Calculated properties

the Ir₂Ni (001) surface (I4/mmm, tetragonal) (10.8 Å thick film) was studied in DFT (PBEsol), where its surface energy equals 3.43 J/m2.
Within DFT (PBEsol), the VNi₂Al (110) surface (P4/mmm, tetragonal) (3.7 Å thick film) is found to have a nearest-neighbor distance averaged over all atoms of 2.406 Å, a slab thickness between the outermost nuclei of 2.346 Å and a shortest interatomic distance of 2.399 Å.
H at the O position (H_O) (site 2 of 3) in CaSeO₃ (P2₁/c, monoclinic) (1-in-24 replacement) was studied in SOGGA (remark: doubtful: it includes the strain energy of another functional's geometry), where its substitution energy equals 4.33 eV.
Within HSE06 hybrid DFT, a neutral Se vacancy (next to 3 Cu and 1 Si) in Cu2SiSe3 (Imm2) (30-atom cell, from the pure elements) (remark: doubtful: it includes the strain energy of another functional's geometry) is found to have a defect formation energy of 2.18 eV.